First-principles data

With PET-MAD-S 1.6 (machine-learned potential), we obtain for Pt3Ti5 (Cmmm) a softest optical mode frequency at q = 0 (negative if unstable) of 60.95 cm^-1.
With r2SCAN meta-GGA, we obtain for Al2ZnGeN4 (I-42m) a static dielectric constant κ of 9.